DFT results

According to r2SCAN, tetragonal Ag$_3$MnS$_4$ (I$\bar{4}$2m, No. 121) has a PDOS(E$_F$) of silver 4d orbitals per eV per atom of Ag of 0.13, a PDOS(E$_F$) of manganese 3d orbitals per eV per atom of Mn of 0.53 and a PDOS(E$_F$) of sulfur 3p orbitals per eV per atom of S of 0.36. According to r2SCAN, Au6ZnSb (P4/mmm) has a PDOS(E$_F$) of gold 5d orbitals per eV per atom of Au of 0.10, a PDOS(E$_F$) of zinc 3d orbitals per eV per atom of Zn of 0.006, a PDOS(E$_F$) of antimony 5s orbitals per eV per atom of Sb of 0.049 and a PDOS(E$_F$) of antimony 5p orbitals per eV per atom of Sb of 0.66.